First-principles data

According to ωB97X-D3(BJ), gaseous InMe(SMe)⁺ (singlet, cation of: (methanethiolato)(methyl)indium) has a zero-point energy of 2.060 eV.
According to r2SCAN+rVV10, a single Li atom on free-standing graphene with a three-atom vacancy (transition state for permeation through the layer) has a distance from the sheet's mid-plane of 0.00 Å, a Bader charge of Li of 0.87 e, a shortest Li-C distance of 1.87 Å and a deformation energy of the sheet of 0.38 eV.
According to HSE06 on r2SCAN geometries, an O atom (bonded to 3 Ga; 2.55 Å from the defect) at interstitial H (charge +1; as a hydroxyl; nearest metals Zn at 2.2 Å, Ga at 2.4 Å, Zn at 2.6 Å, Zn at 2.7 Å and In at 2.7 Å) in melt-quenched amorphous InGaZnO4 (quench rate 270 K/ps) (remark: such values missed their lab check; a learned potential made the glass) has a quadrupole coupling C_Q of ¹⁷O of 4.42 MHz.
According to r2SCAN+rVV10, the band of the C-C stretch of CH bonded to two C and Hf (the higher in wavenumber of 2 such; 2 modes per cell) at the reacting site after the step O-Hf(C5H5)(NMe2)2* → O-HfH(C5H5)(NMe2)* + MeN=CH2 (earlier: HfCp(NMe2)3 binds at O-H and loses NMe2 as HNMe2) on hydroxylated α-cristobalite SiO2(101) (single silanols, 4.9 OH/nm²) (1.6 nm² per periodic cell) (remark: such values missed their lab check in r2SCAN+rVV10; the product may have lower forms) has a harmonic wavenumber (intensity-weighted mean) of 1394 cm-1 and a harmonic wavenumber with D in place of H of 1366 cm-1.
According to DFT-PBEsol, Pd3Ga7 in Im-3m (r2SCAN structure) has a product ρλ of resistivity and mean free path (constant mean free path) of 17.3 ×10⁻¹⁶ Ω m².
At the LAK level, La3B2N4 in Immm (relaxed using the r2SCAN functional, a the shortest axis and c the longest) shows a ballistic conductance per area (across the (001) plane) of 0.124 ×10¹⁵ S/m², a ballistic conductance per area (across the (100) plane) of 0.211 ×10¹⁵ S/m², a ballistic conductance per area (across the (010) plane) of 0.170 ×10¹⁵ S/m², a ballistic conductance per area (across the (110) plane) of 0.194 ×10¹⁵ S/m², a ballistic conductance per area (across the (101) plane) of 0.204 ×10¹⁵ S/m² and a ballistic conductance per area (across the (011) plane) of 0.160 ×10¹⁵ S/m².
At the DFT-r2SCAN level, the lithium–vacancy pair moving on the zinc sublattice in ZnO (path: the lowest for long-range travel within one plane, charge -3) (remark: the pair may not be bound; a rival form or path lies close; a loosely converged saddle; not checked against measurements) shows a migration barrier at a hydrostatic volume change of -1.5% of 0.980 eV, a migration barrier at a hydrostatic volume change of +1.5% of 1.101 eV, a migration barrier at -2% biaxial strain in the (001) plane of 0.925 eV, a migration barrier at +2% biaxial strain in the (001) plane of 1.171 eV and a migration barrier at -1% strain under uniaxial stress along [100] in the most favourable orientation of 0.979 eV.
According to r2SCAN+rVV10, 3-atom Ag nucleus on a Mo(110) substrate (energetically preferred flat adsorption geometry) has a shortest Ag-Ag distance within the cluster of 2.87 Å, a shortest distance to a surface Mo atom of 2.72 Å, a net Bader charge on the cluster of -0.67 e, a net Hirshfeld spin moment on the cluster of 0.0 μB and an adhesion energy against the free cluster frozen in this shape (positive if bound) of 6.96 eV.
According to DFT-r2SCAN, an O atom (bonded to 2 In and 1 Ga; 3.64 Å from the defect) at an O vacancy (charge 0; the missing O was bonded to 1 In and 1 Ga; nearest metals Ga at 1.6 Å, In at 1.7 Å, Ga at 2.8 Å, Zn at 3.0 Å and Ga at 3.7 Å) in amorphous In-Ga-Zn-O (In:Ga:Zn = 1:4:1) (remark: such values missed their lab check; a learned potential made the glass) has a quadrupole coupling C_Q of ¹⁷O of 5.14 MHz and a field-gradient asymmetry η of 0.32.
At the DFT-HSE06 level, two H at a single O vacancy site in amorphous In Ga Zn oxide with In, Ga and Zn in the atomic ratio 3:1:2 (E_F − E_CBM = 0, vs. ½O2 and ½H2) (remark: a learned potential made the glass; not checked against measurements) shows a standard deviation over sites of the formation energy (charge +2) of 0.46 eV and a standard deviation over sites of the formation energy (charge 0) of 0.37 eV.
At the PBEsol + a Boltzmann size-effect model level, Ta3B2 in P4/mbm (orientation-averaged, single crystal, diffuse surface scattering (p = 0)) (remark: not checked against measurements; its bulk resistivity comes from a calculation that missed its lab check) shows a thin-film resistivity at 295 K (5 nm thick) of 22.8 μΩ cm, a thin-film resistivity at 295 K (10 nm thick) of 16.2 μΩ cm, a thin-film resistivity at 295 K (20 nm thick) of 12.6 μΩ cm and a thin-film resistivity at 295 K (50 nm thick) of 10.3 μΩ cm.
According to TASK on r2SCAN geometries, monoclinic Ga2O3 (β phase, C2/m) with a substitutional Si density of 9.5×10²⁰/cm³ (2.5% of the Ga lattice sites) (ordered array of neutral impurities, 4 nearest-neighbor O, pure host's r2SCAN lattice, spin-orbit coupling neglected) (remark: not checked against measurements) has a Fermi level above the conduction band edge of 0.964 eV.
According to ωB97M-V//ωB97X-D3(BJ), the addition reaction MoO2Cl2 + SiH4 → MoO(SiH3)(OH)Cl2 in the gas phase (remark: not checked against measurements) has a reaction enthalpy at 298 K of 32.6 kJ/mol, a Gibbs energy of reaction at 100 °C and 1 bar of 82.6 kJ/mol, a Gibbs energy of reaction at 200 °C and 1 bar of 96.0 kJ/mol, a Gibbs energy of reaction at 300 °C and 1 bar of 109.2 kJ/mol and a Gibbs energy of reaction at 400 °C and 1 bar of 122.1 kJ/mol.
According to PBEsol on HSE06 geometries, an arsenic dopant on a hafnium site (As_Hf) in m-HfO2 (charge -2, spin 1/2, about C1 symmetry, nucleus: O with 3 Hf at 2.05 to 2.14 Å, 2.37 Å from the atom with the most spin) (remark: this charge is never the stable one) has an isotropic ¹⁷O hyperfine coupling a of -24.1 MHz, an axial ¹⁷O hyperfine coupling b (A∥ = a + 2b) of -4.96 MHz, a quadrupole coupling eQVzz/h of ¹⁷O of 0.53 MHz and a net spin on the atom (in its Voronoi cell) of 0.046 electrons.
At the r2SCAN on PBEsol geometries level, randomly distributed B_N substitutional defects in Ta2N in P-3m1 (9% of N sites, equivalent to 3.0 per 100 total lattice sites) shows a density of states at the Fermi level of 0.37 states/(eV atom).
According to HISS, interstitial H near the interface of Al2O3 on Si(001) (7.9 Å into the Si from interface 2, the lower (001) face of Si against Al2O3, bonded to 2 Si at charge +1, bonded to 1 Si at charge -1) (remark: one site in one model; the same calculation in HSE06 missed its lab check) has an effective correlation energy U (charge 0) of -0.06 eV.
According to r2SCAN+rVV10, a Si atom (in C3H9Si; bonded to 3 C, and to Si of the surface) of reacted SiMe3Cl (split into C3H9Si (on Si) and Cl (on Si)) on bare (010) surface of NiSi (space group Pnma, b < a and b < c) (adsorbed at an areal density of 0.89/nm²) (remark: the thin slab distorts; the surface is metastable, as it has a lower form; other products may be lower) has a shortest bond length Si-C of 1.87 Å, a longest bond length Si-C of 1.88 Å, a bond length Si-Si (to the surface) of 2.37 Å and a height above the adsorbate-free surface's top heavy atom of 2.5 Å.
At the DFT (LDA) level, HfO2:Ce (Pca2₁, Ce on 6.25% of cation sites) (film orientation (001), biaxial strain -2%, one Hf30Ce2O64 SQS, switching path: uniform, polar ↔ spacer layer swap) (remark: not checked against measurements) shows a switching barrier of 61.2 meV per formula unit, an energy of the reversed state relative to the start, with the dopants left in place of 0.0 meV per formula unit and a spontaneous polarization (half the charge switched along c) of 58.8 μC/cm².
At the DFT-PBEsol level, V_Ca-V_Si divacancy in CaSi2 in R-3m (remark: the same calculation in r2SCAN missed its lab check on diffusion in compounds; a lower path may exist) shows a migration barrier (along c) of 3.08 eV and an activation energy of diffusion, formation plus migration (along c, stoichiometric crystal at 300 °C) of 5.35 eV.
According to RPBE//r2SCAN+rVV10, the reaction B (adatom) + Si (top layer) → B (top layer) + Si (adatom) (an adatom's exchange into the top layer) on clean Si0.75Ge0.25(001)-(2×1) strained to Si (−1.0%) (in-plane supercell area 2.36 nm²) (remark: not checked against measurements; one random arrangement of the alloy) has an activation barrier of 0.87 eV and a reverse barrier of 1.34 eV.
At the transition-state theory on rev-vdW-DF2//r2SCAN+rVV10 level, the reaction O-[C5H13O2Si]* + HfCl4 → O-HfCl3* + [C5H13O2Si]Cl at a full inhibitor layer of trimethoxy(propyl)silane (bound by Si(nPr)(OMe)3 + H* → SiC5H13O2* + CH4O; 1.6 per nm²) on a-Ta2O5 with a surface OH coverage of 4.7 per nm² (at a gas pressure of 10 Pa, in a 1.27 nm² simulation cell) (remark: not checked against measurements; one patch of a glass that a learned potential made; the slab has a lower form; with estimated vibrations) shows a log10 of the net rate per site in s⁻¹, ignoring competing reactions (150 °C) of -10.4, a log10 of the net rate per site in s⁻¹, ignoring competing reactions (250 °C) of -6.8 and a log10 of the net rate per site in s⁻¹, ignoring competing reactions (350 °C) of -5.6.
According to DFT-r2SCAN, an O atom (bonded to 1 Ga and 3 Zn; 2.80 Å from the defect) at an O vacancy (charge +2; the missing O was bonded to 4 Zn; nearest metals Zn at 2.3 Å, Zn at 2.7 Å, Zn at 2.8 Å, Zn at 3.4 Å and Zn at 3.7 Å) in amorphous Ga-Zn oxide (Ga:Zn = 1:5) (remark: such values missed their lab check; a learned potential made the glass) has a quadrupole coupling C_Q of ¹⁷O of 2.74 MHz and a field-gradient asymmetry η of 0.25.
At the optB88-vdW//rev-vdW-DF2 level, the surface reaction Ni(CH2CHCH2)(CH2CHCH)_ads → Ni(CH2CHCH2)_ads + CH2CHCH_ads on NiSi2(111), Si termination (remark: the same calculation in rev-vdW-DF2 missed its lab check) shows an activation barrier from the adsorbed reactant of 0.20 eV.
At the r2SCAN with semicore states level, an O atom (bonded to 1 In, 1 Ga and 1 Zn at 1.80 to 2.07 Å) in amorphous In-Ga-Zn-O (In:Ga:Zn = 1:3:2) (pristine structure from quench run 1) (remark: such values missed their lab check; a learned potential made the glass) shows a quadrupole coupling C_Q of ¹⁷O of 3.48 MHz.